{"compound": "LaY3Se8", "space_group": "#8", "method": "DFT (PBEsol)", "formation enthalpy [eV/atom]": -1.60}
{"compound": "LaLuS3", "space_group": "#62", "method": "DFT (PBEsol)", "formation enthalpy [eV/atom]": -2.17}
{"compound": "LaNiZnGa", "space_group": "#160", "method": "DFT (r2SCAN)", "formation enthalpy [eV/atom]": -0.46}
{"compound": "CaCu2SiSe4", "space_group": "#121", "method": "DFT (PBEsol)", "formation enthalpy [eV/atom]": -0.66}
{"compound": "NbPt2S5Se", "space_group": "#156", "method": "r2SCAN+D3(BJ)", "formation enthalpy [eV/atom]": -0.71}
{"compound": "CsCuClI", "space_group": "#63", "method": "DFT (r2SCAN)", "formation enthalpy [eV/atom]": -1.30}
{"compound": "BaCd2Pb3S6", "space_group": "#12", "method": "DFT (PBEsol)", "formation enthalpy [eV/atom]": -0.79}
{"compound": "IrPTe", "space_group": "#198", "method": "SOGGA11", "formation enthalpy [eV/atom]": -0.66}
{"compound": "Nb3C", "space_group": "Cmcm", "method": "PET-OMat-S (machine-learned potential)", "formation enthalpy [eV/atom]": -0.10}
{"compound": "CuRh2Al", "space_group": "#225", "method": "DFT (r2SCAN)", "formation enthalpy [eV/atom]": -0.57}
{"compound": "Ti3Mo3N4", "space_group": "#99", "method": "DFT (PBEsol)", "formation enthalpy [eV/atom]": -1.17}
{"compound": "Ag2Se", "space_group": "#19", "method": "r2SCAN+D4", "remark": "doubtful: it includes the strain energy of another functional's geometry", "formation enthalpy [eV/atom]": -0.13, "observed": "formation enthalpy = -9 kcal/mol, or -0.13 eV/atom (298 K)"}
{"compound": "HfTa5Sn2", "space_group": "#115", "method": "DFT (r2SCAN)", "formation enthalpy [eV/atom]": -0.07}
{"compound": "ordered AuIn0.5Ga0.5O2", "space_group": "#187", "method": "DFT (PBEsol)", "formation enthalpy [eV/atom]": -1.07}
{"compound": "KTl2NbSe4", "space_group": "I-42m", "method": "AM05", "formation enthalpy [eV/atom]": -0.71}
{"compound": "ordered GaP0.2As0.4Sb0.4", "space_group": "#160", "method": "rVV10", "remark": "doubtful: it includes the strain energy of another functional's geometry", "formation enthalpy [eV/atom]": -0.20}
{"compound": "CsHF", "space_group": "#12", "method": "DFT (PBEsol)", "formation enthalpy [eV/atom]": -1.76}
{"compound": "MoPt2-type CrNi2", "space_group": "#71", "method": "SevenNet-l3i5 (machine-learned potential)", "formation enthalpy [eV/atom]": -0.07}
{"compound": "NaCuInGaTe4", "space_group": "#82", "method": "DFT (PBEsol)", "formation enthalpy [eV/atom]": -0.34}
{"compound": "TaRu4Al3", "space_group": "#123", "method": "SCAN", "formation enthalpy [eV/atom]": -0.90}
{"compound": "In3Ga3As4P2", "space_group": "#156", "method": "DFT (r2SCAN)", "formation enthalpy [eV/atom]": -0.39}
{"compound": "YScSn2", "space_group": "#38", "method": "r2SCAN+SOC", "formation enthalpy [eV/atom]": -0.75}
{"compound": "scheelite-type YVO4", "method": "DFT-LDA", "formation enthalpy [eV/atom]": -3.37}
{"compound": "Ta2NbSi2C5", "space_group": "#156", "method": "PET-MAD-S 1.6 (machine-learned potential)", "formation enthalpy [eV/atom]": -0.12}